## amorphous InGaZnO4 (cooled at 3 K/ps), O atom (bonded to 1 In, 2 Ga and 1 Zn; to 1 In, 1 Ga and 1 Zn without the defect; 2.48 Å from the defect) at an O vacancy holding two H (charge 0; as two H on metals; the missing O was bonded to 3 Ga; nearest metals Ga at 1.6 Å, Ga at 2.1 Å, Ga at 2.8 Å, Ga at 2.9 Å and Zn at 3.3 Å)
DFT-r2SCAN results
remark: such values missed their lab check; a learned potential made the glass; includes a lasting rearrangement of the glass
¹⁷O QCC (C_Q): 3.76 MHz
asymmetry parameter of the nuclear quadrupole interaction: 0.70